Calculated properties

- Ru3Ir5 in Amm2, No. 38, under biaxial strain of -1.2% in the (001) plane: GGA-PBEsol (remark: doubtful: the k-mesh, or the interpolation on it, may be too coarse) near-Fermi-level density of states (DOS, window half-width ≈ 0.2 eV) 0.918 states/eV per atom
- molybdenum ditelluride in Pnnm, No. 58: SCAN (remark: doubtful) near-Fermi-level density of states (DOS, window half-width ≈ 0.2 eV) 0.206 states/eV per atom
- Cr4CN3 in Cmmm, No. 65: LDA near-Fermi-level density of states (DOS, window half-width ≈ 0.2 eV) 0.914 states/eV per atom, spin polarisation in the vicinity of the Fermi level 22.54 %, maximum local spin moment 1.417 Bohr magnetons
- TiMoC in P3m1, No. 156, under uniaxial strain of +1% in the [0001] direction, other dimensions fixed: GGA-PBE near-Fermi-level density of states (DOS, window half-width ≈ 0.2 eV) 0.599 states/eV per atom, Fermi-surface average of vF 1.939 10⁵ m/s, E_strain 1.338 meV per atom, uniaxial tensile stress (negative in compression) 3.819 GPa
- Hf4C3N in Pm-3m: GGA-PBE near-Fermi-level density of states (DOS, window half-width ≈ 0.2 eV) 0.179 states/eV per atom
- ZrHf3N4 in Cmmm, No. 65, cell parameters taken from ZrTi3N4: GGA-PBE near-Fermi-level density of states (DOS, window half-width ≈ 0.2 eV) 0.260 states/eV per atom
- WZrSeTe3 in P3m1, No. 156, uniaxially strained by -1.5% along [1-100]: rev-vdW-DF2 near-Fermi-level density of states (DOS, window half-width ≈ 0.2 eV) 0.364 states/eV per atom
- ZrSi in Cmmm, on the lattice of TiSi: GGA-PBE near-Fermi-level density of states (DOS, window half-width ≈ 0.2 eV) 0.327 states/eV per atom, Fermi-surface average of vF 7.933 10⁵ m/s